Calculated properties

## PdGaO2 (space group #166)
r²SCAN results
mean Bader charge on palladium atoms: 0.47 e
mean Bader charge on gallium atoms: 2.00 e
mean Bader charge on oxygen atoms: -1.23 e

## ScNb4Ru5 (space group #123)
r²SCAN results
mean Bader charge on scandium atoms: 1.52 e
mean Bader charge on niobium atoms: 1.16 e
mean Bader charge on ruthenium atoms: -1.23 e

## Rb3YAc2Te6 (space group #12)
r2SCAN+rVV10 results
mean Bader charge on rubidium atoms: 0.78 e
mean Bader charge on yttrium atoms: 1.90 e
mean Bader charge on actinium atoms: 1.92 e
mean Bader charge on tellurium atoms: -1.35 e

## Ti2CrAg (space group P4/mmm)
r²SCAN results
mean Bader charge on titanium atoms: 0.97 e
mean Bader charge on chromium atoms: -0.98 e
mean Bader charge on silver atoms: -0.95 e

## indium antimonate (InSbO4) (space group #109)
r²SCAN results
mean Bader charge on indium atoms: 2.05 e
mean Bader charge on antimony atoms: 3.07 e
mean Bader charge on oxygen atoms: -1.28 e

## MgSc2HfS6 (space group #146)
r²SCAN results
mean Bader charge on magnesium atoms: 1.71 e
mean Bader charge on scandium atoms: 1.90 e
mean Bader charge on hafnium atoms: 2.28 e
mean Bader charge on sulfur atoms: -1.30 e

## BaCu2P2Se6 (space group P-1)
r2SCAN+rVV10 results
mean Bader charge on barium atoms: 1.51 e
mean Bader charge on copper atoms: 0.36 e
mean Bader charge on phosphorus atoms: 0.40 e
mean Bader charge on selenium atoms: -0.50 e

## Sr3Ag2Au3 (space group #63)
r²SCAN results
mean Bader charge on strontium atoms: 1.39 e
mean Bader charge on silver atoms: -0.45 e
mean Bader charge on gold atoms: -1.09 e

## ScMgIn (space group #156)
r²SCAN results
mean Bader charge on scandium atoms: 1.28 e
mean Bader charge on magnesium atoms: 1.28 e
mean Bader charge on indium atoms: -2.56 e

## CaLaAu4 (space group #119)
r²SCAN results
mean Bader charge on calcium atoms: 1.48 e
mean Bader charge on lanthanum atoms: 1.70 e
mean Bader charge on gold atoms: -0.80 e

## Sr2AgAs (space group #38)
r2SCAN+rVV10 results
mean Bader charge on strontium atoms: 1.35 e
mean Bader charge on silver atoms: -1.04 e
mean Bader charge on arsenic atoms: -1.67 e

## BaNi3(CO3)4 (space group R32)
r2SCAN+U results
mean Bader charge on barium atoms: 1.65 e
mean Bader charge on nickel atoms: 1.45 e
mean Bader charge on carbon atoms: 2.36 e
mean Bader charge on oxygen atoms: -1.29 e

## Ca3Al5 (space group #63)
r²SCAN results
mean Bader charge on calcium atoms: 1.32 e
mean Bader charge on aluminum atoms: -0.79 e

## Ni2Ir2Cu (space group P-1)
r²SCAN results
mean Bader charge on nickel atoms: 0.19 e
mean Bader charge on iridium atoms: -0.28 e
mean Bader charge on copper atoms: 0.18 e

## PtSeS (space group #11)
r2SCAN+rVV10 results
mean Bader charge on platinum atoms: 0.34 e
mean Bader charge on selenium atoms: -0.05 e
mean Bader charge on sulfur atoms: -0.29 e

## CeNiAs (space group #187)
r²SCAN results
mean Bader charge on cerium atoms: 1.54 e
mean Bader charge on nickel atoms: -0.45 e
mean Bader charge on arsenic atoms: -1.09 e

## Sr4TiRuO8 (space group #65)
r²SCAN results
mean Bader charge on strontium atoms: 1.60 e
mean Bader charge on titanium atoms: 2.29 e
mean Bader charge on ruthenium atoms: 1.84 e
mean Bader charge on oxygen atoms: -1.32 e

## Ni5ZnTe (space group #123)
r²SCAN results
mean Bader charge on nickel atoms: -0.06 e
mean Bader charge on zinc atoms: 0.31 e
mean Bader charge on tellurium atoms: -0.02 e

## Sc4CBr4Cl (space group C2/m)
r2SCAN+rVV10 results
mean Bader charge on scandium atoms: 1.59 e
mean Bader charge on carbon atoms: -2.50 e
mean Bader charge on bromine atoms: -0.76 e
mean Bader charge on chlorine atoms: -0.84 e

## CaTiPt2Al (space group #119)
r²SCAN results
mean Bader charge on calcium atoms: 1.44 e
mean Bader charge on titanium atoms: 1.45 e
mean Bader charge on platinum atoms: -2.35 e
mean Bader charge on aluminum atoms: 1.82 e

## Ti2IrGa (space group #65)
r²SCAN results
mean Bader charge on titanium atoms: 1.27 e
mean Bader charge on iridium atoms: -1.84 e
mean Bader charge on gallium atoms: -0.70 e

## La3Au2 (space group #139)
r²SCAN results
mean Bader charge on lanthanum atoms: 1.09 e
mean Bader charge on gold atoms: -1.62 e

## Ni2CuZn (space group #8)
r²SCAN results
mean Bader charge on nickel atoms: -0.12 e
mean Bader charge on copper atoms: -0.01 e
mean Bader charge on zinc atoms: 0.26 e

## KOs2O8 (space group #2)
r2SCAN+rVV10 results
mean Bader charge on potassium atoms: 0.91 e
mean Bader charge on osmium atoms: 2.72 e
mean Bader charge on oxygen atoms: -0.79 e